First-principles data

N diffusion along the coherent interface of Rh(111) with Ru(0001), matched at 1:1 surface cells, rotated by 0°, Ru strained by -0.6% and -0.6% by r²SCAN (remark: this method missed its lab check; an idealized interface) => E_m of interstitial N along [-101] 1.23 eV, E_m of interstitial N along [1-21] 1.23 eV